{"formula": "orthorhombic AlBN2", "sg": "Pmm2", "xc": "vdW-DF2", "me* [m_0]": 0.57}
{"formula": "monoclinic ordered W0.5Mo0.5SSe", "sg": "Pm", "case": "(001)-plane biaxial strain: +3%, cell clamped out of plane", "xc": "GFN1-xTB (tight binding)", "remark": "doubtful: it relaxed to a cell whose proportions differ from the given one's by over 8%", "me* [m_0]": 0.74}
{"formula": "triclinic AsCd4Cl2P", "sg": "P1", "xc": "DFT-PBEsol", "remark": "doubtful: the gap is so narrow that the bands may be inverted", "me* [m_0]": 0.09}
{"formula": "trigonal ordered Cd0.5Zn0.5Se", "sg": "P3m1", "xc": "DFT-PBEsol", "me* [m_0]": 0.07}
{"formula": "tetragonal ordered Ba0.5Sr0.5ZrO3", "sg": "P4/mmm", "case": "shear strain of +1.8% between the [100] and [001] directions", "xc": "r²SCAN+rVV10", "remark": "doubtful: the result may have an error that comes from the set-up or the analysis", "me* [m_0]": 0.52}
{"formula": "cubic AuCa2N", "sg": "Fm-3m", "case": "at 7.5 GPa", "xc": "AM05", "remark": "doubtful: the gap is so narrow that the bands may be inverted", "me* [m_0]": 0.13}
{"formula": "In3AlP3As", "sg": "P3m1", "case": "+1.5% uniaxial strain along [0001]", "xc": "DFT (r2SCAN)", "me* [m_0]": 0.09}
{"formula": "monoclinic ordered CuIn0.5Ga0.5O2", "sg": "C2/m", "case": "uniaxial [001] strain of +2%, laterally clamped", "xc": "DFT (r2SCAN)", "me* [m_0]": 0.47}
{"formula": "orthorhombic GeO8Ti3", "sg": "Immm", "xc": "r²SCAN+rVV10", "me* [m_0]": 0.93}
{"formula": "CsCl-type TlI", "sg": "Pm-3m", "xc": "DFT (r2SCAN)", "me* [m_0]": 0.31}
{"formula": "tetragonal Ba4O5Pb", "sg": "I4/mmm", "xc": "DFT-PBEsol", "me* [m_0]": 0.28}
{"formula": "hexagonal C7GeSi4", "sg": "P-6", "xc": "PBE+D3", "remark": "doubtful: the gap is so narrow that the bands may be inverted", "me* [m_0]": 0.06}
{"formula": "orthorhombic ordered SrHf0.5Zr0.5O3", "sg": "Pmna", "xc": "DFT-PBE", "me* [m_0]": 0.61}
{"formula": "tetragonal O6PbSnTi2", "sg": "P4mm", "case": "ε_biax = +0.75% in the (110) plane", "xc": "DFT (r2SCAN)", "remark": "doubtful", "me* [m_0]": 1.06}
{"formula": "monoclinic Cd6S3Se2Te", "sg": "Cm", "case": "ε_biax = -0.5% in the (001) plane", "xc": "DFT-PBE", "me* [m_0]": 0.08}
{"formula": "CaIn2ZrO6", "sg": "R32", "case": "on the lattice of PbIn2ZrO6", "xc": "DFT-PBE", "me* [m_0]": 0.45}
{"formula": "monoclinic BRbSe3", "sg": "P21/c", "case": "(100)-plane biaxial strain: +1.6%, cell clamped out of plane", "xc": "r²SCAN+D3(BJ)", "me* [m_0]": 1.02}
{"formula": "rhombohedral AsLi2NbO6", "sg": "R3", "xc": "DFT-PBE", "remark": "doubtful", "me* [m_0]": 1.02}
{"formula": "orthorhombic GeNa2S3", "sg": "Cmc21", "xc": "DFT (LDA)", "me* [m_0]": 0.38}
{"formula": "AlGaIn4Se3Te3", "case": "sheet, -0.75% equibiaxial in-plane strain", "xc": "DFT (r2SCAN)", "me* [m_0]": 0.17}
{"formula": "pyrite-type platinum diphosphide", "sg": "Pa-3", "case": "ε_biax = +1.5% in the (001) plane", "xc": "DFT-PBEsol", "me* [m_0]": 0.22}
{"formula": "tetragonal ordered CaHf0.5Zr0.5O3", "sg": "P4/mmm", "xc": "DFT (r2SCAN)", "me* [m_0]": 0.53}
{"formula": "monoclinic Ge2O6Ti", "sg": "C2", "xc": "LDA+U", "me* [m_0]": 1.03}
{"formula": "rhombohedral F2LuSe2Y", "sg": "R-3m", "xc": "DFT-PBE", "me* [m_0]": 0.52}
{"formula": "Ga2AlPAs2", "sg": "I-4m2", "case": "-3.6% biaxial strain in the (100) plane", "xc": "DFT (LDA)", "me* [m_0]": 0.33}
{"formula": "trigonal ordered Ga0.5Al0.5N", "sg": "P3m1", "xc": "DFT-PBE", "me* [m_0]": 0.26}
{"formula": "tetragonal ordered Mg0.6Zn0.4S", "sg": "I4/mmm", "xc": "DFT (r2SCAN)", "me* [m_0]": 0.61}
{"formula": "tetragonal ordered InCl0.75Br0.25", "sg": "P4/mmm", "case": "at 1.5 GPa", "xc": "DFT-PBEsol", "remark": "doubtful", "me* [m_0]": 0.11}
{"formula": "tetragonal BaO6SnSrTi", "sg": "P4/nmm", "xc": "DFT-PBE", "remark": "doubtful", "me* [m_0]": 0.47}
{"formula": "monoclinic ordered Sc0.5In0.5N", "sg": "Cm", "xc": "BLYP", "me* [m_0]": 0.18}
{"formula": "orthorhombic AlN3Sc2", "sg": "Immm", "case": "ε_biax = +1.5% in the (001) plane", "xc": "DFT (r2SCAN)", "remark": "doubtful", "me* [m_0]": 0.35}
{"formula": "monoclinic ordered InGa0.5Al0.5S3", "sg": "Cm", "xc": "DFT-PBEsol", "me* [m_0]": 0.44}